compound, system, theory, change in zero-point energy from the separated reactants to the product [eV]
otherwise H-terminated Si(001)-(2×1) with nonrebonded SB steps, "reaction SiHCl(g) → SiHCl* (addition to dangling bonds; the Si atom bridges the two sites) at two neighbouring atoms of a step's edge (bare Si and bare Si), 4.73 nm² slab cell", r2SCAN+rVV10, 0.11